Computed values

Ag₃Pd₃GaO₈ (space group C2/m)
functional: r2SCAN
calculated Eg: 0.00 eV